Calculated properties

[r²SCAN] TiPt2Al2 in Pmmn: interband ε2 (3 eV) = 13, interband ε2 (5 eV) = 10
[r²SCAN] V4ReRu in P4/mmm: interband ε2 (0.5 eV) = 54, interband ε2 (0.75 eV) = 34, interband ε2 (1 eV) = 40, interband ε2 (1.25 eV) = 36, interband ε2 (1.5 eV) = 32, interband ε2 (2 eV) = 33
[r²SCAN] Hf4NbRu5 in P4/mmm: interband ε2 (3 eV) = 20, interband ε2 (5 eV) = 15
[r²SCAN] La2Ru2Si2C in C2/m: interband ε2 (0.5 eV) = 40, interband ε2 (0.75 eV) = 31, interband ε2 (1 eV) = 22, interband ε2 (1.25 eV) = 19, interband ε2 (1.5 eV) = 18, interband ε2 (2 eV) = 15
[r²SCAN] ScMoCr4 in F-43m: interband ε2 (0.5 eV) = 18, interband ε2 (0.75 eV) = 27, interband ε2 (1 eV) = 33, interband ε2 (1.25 eV) = 44, interband ε2 (1.5 eV) = 46, interband ε2 (2 eV) = 49
[r²SCAN] Mg8Ir2Au in C2/m: interband ε2 (0.5 eV) = 79, interband ε2 (0.75 eV) = 50, interband ε2 (1 eV) = 34, interband ε2 (1.25 eV) = 27, interband ε2 (1.5 eV) = 24, interband ε2 (2 eV) = 17
[r²SCAN] Pd7AlGe2 in I4/mmm: interband ε2 (3 eV) = 10, interband ε2 (5 eV) = 5.5
[r²SCAN] BaCu3Si2 in C2/m: interband ε2 (0.5 eV) = 49, interband ε2 (0.75 eV) = 29, interband ε2 (1 eV) = 26, interband ε2 (1.25 eV) = 20, interband ε2 (1.5 eV) = 20, interband ε2 (2 eV) = 13
[r²SCAN] NbMn4Al in F-43m: interband ε2 (0.5 eV) = 81, interband ε2 (0.75 eV) = 52, interband ε2 (1 eV) = 47, interband ε2 (1.25 eV) = 50, interband ε2 (1.5 eV) = 42, interband ε2 (2 eV) = 32
[r²SCAN] Ti2Nb2Co in I4/mmm: interband ε2 (0.5 eV) = 105, interband ε2 (0.75 eV) = 68, interband ε2 (1 eV) = 45, interband ε2 (1.25 eV) = 44, interband ε2 (1.5 eV) = 35, interband ε2 (2 eV) = 26
[r²SCAN] Y4MgRuZn2 in R-3m: interband ε2 (0.5 eV) = 69, interband ε2 (0.75 eV) = 45, interband ε2 (1 eV) = 20, interband ε2 (1.25 eV) = 16, interband ε2 (1.5 eV) = 17, interband ε2 (2 eV) = 17
[r²SCAN] Ba3Ni3Ga8 in Immm: interband ε2 (3 eV) = 12, interband ε2 (5 eV) = 7.4
[r²SCAN] ScMgPdAg in F-43m: interband ε2 (0.5 eV) = 112, interband ε2 (0.75 eV) = 26, interband ε2 (1 eV) = 9.5, interband ε2 (1.25 eV) = 5.3, interband ε2 (1.5 eV) = 4.1, interband ε2 (2 eV) = 6.0
[r²SCAN] SrPtZnGa2 in I-4m2: interband ε2 (3 eV) = 7.0, interband ε2 (5 eV) = 5.9
[r²SCAN+rVV10] Bi3AuSe2 in P-3m1: interband ε2 (0.5 eV) = 34, interband ε2 (0.75 eV) = 38, interband ε2 (1 eV) = 92, interband ε2 (1.25 eV) = 51, interband ε2 (1.5 eV) = 36, interband ε2 (2 eV) = 40
[r²SCAN] Zr3Ga7 in C2/m: interband ε2 (3 eV) = 20, interband ε2 (5 eV) = 12
[r²SCAN] HfPdGa2 in Pnma: interband ε2 (0.5 eV) = 48, interband ε2 (0.75 eV) = 36, interband ε2 (1 eV) = 27, interband ε2 (1.25 eV) = 32, interband ε2 (1.5 eV) = 26, interband ε2 (2 eV) = 28
[r²SCAN+rVV10] Pd3Se4 in R-3m: interband ε2 (3 eV) = 6.5, interband ε2 (5 eV) = 4.4
[r²SCAN] LaYPdGa in Amm2: interband ε2 (0.5 eV) = 55, interband ε2 (0.75 eV) = 48, interband ε2 (1 eV) = 43, interband ε2 (1.25 eV) = 28, interband ε2 (1.5 eV) = 20, interband ε2 (2 eV) = 15
[r²SCAN] Ba3Rh2Sn4 in C2/m: interband ε2 (3 eV) = 9.6, interband ε2 (5 eV) = 6.5
[r²SCAN] LuPt2Cu3 in R3m: interband ε2 (0.5 eV) = 22, interband ε2 (0.75 eV) = 65, interband ε2 (1 eV) = 54, interband ε2 (1.25 eV) = 43, interband ε2 (1.5 eV) = 34, interband ε2 (2 eV) = 24
[r²SCAN] CaPtAg in Cmcm: interband ε2 (0.5 eV) = 37, interband ε2 (0.75 eV) = 24, interband ε2 (1 eV) = 8.5, interband ε2 (1.25 eV) = 8.3, interband ε2 (1.5 eV) = 14, interband ε2 (2 eV) = 13
[r²SCAN] Hf6Pd7Ga16 in Fm-3m: interband ε2 (0.5 eV) = 47, interband ε2 (0.75 eV) = 32, interband ε2 (1 eV) = 29, interband ε2 (1.25 eV) = 35, interband ε2 (1.5 eV) = 32, interband ε2 (2 eV) = 26
[r²SCAN+rVV10] AcPdSb in P63/mmc: interband ε2 (0.5 eV) = 1.4, interband ε2 (0.75 eV) = 1.3, interband ε2 (1 eV) = 1.4, interband ε2 (1.25 eV) = 6.6, interband ε2 (1.5 eV) = 29, interband ε2 (2 eV) = 19
[r²SCAN] YAg3 in Pmmn: interband ε2 (3 eV) = 6.5, interband ε2 (5 eV) = 7.2
[r²SCAN] TaPt8Al2 in C2/m: interband ε2 (3 eV) = 21, interband ε2 (5 eV) = 7.5
[r²SCAN] ZnGa11 in P6/mmm: interband ε2 (3 eV) = 3.7, interband ε2 (5 eV) = 0.80
[r²SCAN] Nb2MnCo9 in P4/mmm: interband ε2 (0.5 eV) = 61, interband ε2 (0.75 eV) = 52, interband ε2 (1 eV) = 54, interband ε2 (1.25 eV) = 50, interband ε2 (1.5 eV) = 37, interband ε2 (2 eV) = 36
[r²SCAN] Pd6Cu5As in Immm: interband ε2 (3 eV) = 11, interband ε2 (5 eV) = 6.0
[r²SCAN] TaIrGa in P-62m: interband ε2 (0.5 eV) = 10, interband ε2 (0.75 eV) = 22, interband ε2 (1 eV) = 17, interband ε2 (1.25 eV) = 15, interband ε2 (1.5 eV) = 19, interband ε2 (2 eV) = 22
[r²SCAN] HfZrP in Pnma: interband ε2 (3 eV) = 13, interband ε2 (5 eV) = 9.6
[r²SCAN] orthorhombic MnP in Pnma: interband ε2 (3 eV) = 14, interband ε2 (5 eV) = 14